Mg2SnO4 (Pnma) was studied in r²SCAN, where its mass density equals 4.73 g cm⁻³, its energy relative to competing phases equals 166 meV atom⁻¹ and its E_coh per atom equals 4.91 eV per atom. As measured, Mg2SnO4 (Fd-3m) has a density of 4.74 g/cm³.
B1 SrTe was studied in r²SCAN+rVV10, where its mean atomic volume equals 37.1 Å^3/atom.
SrTi3O7 (Cm) was studied in r²SCAN, where its mean atomic volume equals 12.2 Å^3/atom.
Cs3Ba7N (P4/mbm) was studied in GGA-PBEsol, where its elastic shear modulus equals 2 GPa and its Young's modulus equals 5 GPa.
Within r²SCAN, Cu5Ge2 (R-3m) is found to have a mass density of 8.11 g cm⁻³, an energy relative to competing phases of 112 meV atom⁻¹, an E_coh per atom of 3.78 eV per atom and a total DOS at the Fermi energy of 0.35 per eV per atom.
LiCaMgPd13Si2 (P4mm) was studied in r²SCAN, where its bulk modulus B_0 equals 138 GPa.
YCu3O4 (Pm-3n) was studied in r²SCAN, where its mass density equals 6.51 g cm⁻³, its energy relative to competing phases equals 69 meV atom⁻¹, its E_coh per atom equals 5.02 eV per atom and its total DOS at the Fermi energy equals 0.35 per eV per atom.
Within r²SCAN, La3SmNi4 (P3m1) is found to have a formation energy from the elements of -0.24 eV per atom.
Within r²SCAN+rVV10, Na5Al32Ge4 (P4mm) is found to have a magnetization M of 0.00 μB per atom.
Sr4Bi2O (I4mm) was studied in r²SCAN+rVV10, where its mass density equals 5.96 g cm⁻³, its energy relative to competing phases equals -72 meV atom⁻¹ and its E_coh per atom equals 3.98 eV per atom.
Ta8N13 (C2/m) was studied in r²SCAN, where its mean atomic volume equals 12.6 Å^3/atom.
The (10-10) surface of Ca2ZrO3 (P63/mmc) was studied in r²SCAN, where its electron work function equals 2.88 eV.